| formula | space group | theory | CBM effective mass [mₑ] |
|---|---|---|---|
| ordered Sc$_{0.8}$In$_{0.2}$N | I4/m, No. 87 | LDA | 0.57 |